Simulation summary

According to r²SCAN, Mn3RhPt4 [Cmmm] has a DOS at the Fermi level (SOC included) of 0.59 per eV per atom and a cohesive energy with SOC of 5.01 eV per atom.

According to r²SCAN, Ba2 Pd4 Sn1 Zn3 [P-4m2] has a formation energy from the elements of -0.57 eV per atom.